The Si<sub>As</sub>–Ga<sub>As</sub> center in cubic GaAs (charge state +1, S = 1, approximately Cs symmetry) was studied in r2SCAN on HSE06 geometries (remark: the ground state is unsure), where its spin population summed over all As atoms equals 0.79 electrons, its spin population summed over all Ga atoms equals 1.20 electrons and its spin population summed over all Si atoms equals 0.01 electrons.
Within DFT-HSE06, the Ca<sub>Ga</sub>–As<sub>N</sub> center in hexagonal GaN (+2 charge state, S = 1/2, symmetry close to C1) is found to have a spin population summed over all As atoms of 0.44 electrons, a spin population summed over all Ca atoms of 0.02 electrons, a spin population summed over all Ga atoms of 0.12 electrons and a spin population summed over all N atoms of 0.42 electrons.